Calculated properties

| crystal | symmetry | system | functional | remark | result |
|---|---|---|---|---|---|
| single Pt adatom on suspended graphene with one C vacancy, biaxially stretched by 4% | - | - | rev-vdW-DF2 on r²SCAN+rVV10 geometries | the same calculation in r2SCAN+rVV10 missed its lab check | binding energy (at its deepest site, against the free atom, positive if bound) 8.51 eV; energy relative to the free atom (at the transition state for passing through) -6.93 eV; energy relative to an adatom on the pristine sheet (at its deepest site) -6.38 eV; energy relative to an adatom on the pristine sheet (at the transition state for passing through) -4.80 eV |
| orthorhombic (Pca2_1) Hf0.5Zr0.5O2(001) ferroelectric capacitor with Ti-terminated TiN(111) electrodes at zero bias | - | 8 cation planes thick, ordered alloy, rock-salt TiN strained to fit the film, abrupt single-domain model, polarization counted from cubic fluorite, with 1 O added for each outermost cation at its top interface, polarized away from the top interface | r²SCAN+rVV10 | the same calculation in HSE06 missed its lab check; the film became distorted at an interface | electron barrier (interface that the polarization points away from) 1.46 eV; electron barrier (interface that the polarization points toward) 0.46 eV; hole barrier (interface that the polarization points away from) 3.10 eV; hole barrier (interface that the polarization points toward) 4.10 eV |
| Hf2Pd2In | P4/mbm | r2SCAN structure | HSE | - | mean Fermi velocity 6.11 ×10⁵ m/s |
| gas-phase reaction MoH2(EtCp)2 → MoH(EtCp)2 + H | - | - | a collision-limit estimate on r²SCAN-D4//PBE0-D3(BJ) with Lindemann falloff | not checked against measurements | log10 of an upper bound on the rate constant in s⁻¹ (300 °C, in 100 Pa of N2) -8.4 |